BiAsS3 (Pnma) was studied in HSE06 with spin–orbit coupling, where its thermopower of the undoped material at 900 K assuming DOS-proportional scattering equals -663 uV/K.
Within HSE06, C3H8CaNO7P (P21) is found to have an electronic part of the relative permittivity (εel) of 2.48, a refraction index of 1.58, a Δn of 0.068, a sub-bandgap reflectance of 0.050 and an electronic dipole polarizability of 14.9 Å³ per formula unit.
The N 1s core level of Mg3BN3 (P4/mmm) was studied in HSE06, where its binding energy EB (E_VBM = 0) equals 395.82 eV.
Within r2SCAN+U, YCrIrO6 (P-31c) is found to have an Y-projected mean phonon frequency of 156 cm^-1, a Cr-projected mean phonon frequency of 296 cm^-1, an Ir-projected mean phonon frequency of 196 cm^-1 and an O-projected mean phonon frequency of 446 cm^-1.
Within r2SCAN, BaZn3Sn4O12 (Im-3) (at 300 K) is found to have an upper cut-off frequency enclosing 50% of the integrated spectral thermal conductivity κ(ω) of 82 cm^-1 and an upper cut-off frequency enclosing 90% of the integrated spectral thermal conductivity κ(ω) of 210 cm^-1.
MgCoP4O12 (C2/c) was studied in r2SCAN+U, where its F_vib(50 K) equals 99 meV atom⁻¹, its F_vib(100 K) equals 97 meV atom⁻¹, its F_vib(200 K) equals 91 meV atom⁻¹, its F_vib(298 K) equals 78 meV atom⁻¹, its F_vib(600 K) equals 10 meV atom⁻¹ and its F_vib(1000 K) equals -131 meV atom⁻¹.
Within r2SCAN with spin–orbit coupling, gamma-orthorhombic B is found to have a thermopower of the undoped material at 900 K assuming DOS-proportional scattering of -301 uV/K.
Cu2BeGeS4 (I-42m) was studied in r2SCAN, where its frequency of the most intense Raman mode equals 345 cm^-1, its integrated intensity of the strongest Raman line as a percentage of the total equals 34, its Raman efficiency dS/dΩ of the most intense line equals 12000 ×10⁻⁹ per cm per sr, its differential Raman cross section per unit volume summed over all lines equals 36000 ×10⁻⁹ per cm per sr and its isotropic average of the electronic dielectric tensor equals 7.87.
Within r2SCAN+U, tapiolite-(Mn) (MnTa2O6) is found to have a high-frequency edge of the phonon DOS of 882 cm^-1, a DOS-weighted average phonon frequency ωav of 356 cm^-1, a first-moment Debye temperature of 683 K, a maximum phonon gap width Δω_max of 29 cm^-1, a ZPE of 66.2 meV atom⁻¹ and an isochoric specific heat capacity (298 K) of 0.335 J/g·K.
Holes in orthorhombic DyAlO3 was studied in HSE06, where its 600 K Seebeck coefficient when doped to 1e+18 carriers per cubic centimeter equals 794 uV/K, its 600 K Seebeck coefficient when doped to 1e+19 carriers per cubic centimeter equals 596 uV/K, its 600 K Seebeck coefficient when doped to 1e+20 carriers per cubic centimeter equals 400 uV/K and its 600 K Seebeck coefficient when doped to 1e+21 carriers per cubic centimeter equals 214 uV/K.
ZnSnAsP (I212121) was studied in r2SCAN, where its slope of the VB edge energy vs. temperature at T = 300 K in a fixed cell equals 0.10 meV/K, its zero-point shift ΔE_VBM without lattice expansion equals 16 meV and its phonon-induced shift of the valence band top at T = 300 K in a fixed cell equals 37 meV.
CaIrO3 (Cmcm) was studied in r2SCAN, where its nearest-neighbour bond length d(Ir–O) equals 1.98 Å and its nearest-neighbour bond length d(Ca–O) equals 2.32 Å.
Ag2ScInO4 (P-3m1) was studied in r2SCAN, where its Fröhlich polaron constant α of conduction electrons equals 0.877, its electron-polaron binding energy Eb equals 58 meV, its electron polaron mass equals 0.47 m0, its Fröhlich polaron coupling constant for holes equals 1.63, its E_bind of the hole polaron equals 108 meV and its ⟨ħω_LO⟩ equals 65 meV.
ordered Cd0.5Zn0.5S (I-42d) (at 300 K) was studied in r2SCAN, where its κL ∥ a (within one 100 nm grain) equals 4.4 W/m·K, its grain-interior phonon thermal conductivity parallel to b at 100 nm grain size equals 4.4 W/m·K and its lattice thermal conductivity along the c axis within a single 100 nm grain equals 3.9 W/m·K.
Within r2SCAN, ErTc2 (P63/mmc) (remark: In frozen waves, with the same functional and other k-points, the mode nearest to the one at 44 cm⁻¹ lies at 57, so that frequency is doubtful) is found to have a pressure coefficient of the highest-frequency mode of 3.8 cm-1/GPa, a mode Grüneisen parameter of the highest-frequency phonon of 2.62, a γ_min for phonon modes with ω ≥ 50 cm-1 of -0.1 and a bulk modulus B of 183 GPa.
Sm2O2(CN2) (P-3m1) was studied in r2SCAN (remark: without LO-TO splitting), where its highest optical phonon frequency at Γ equals 2117 cm^-1.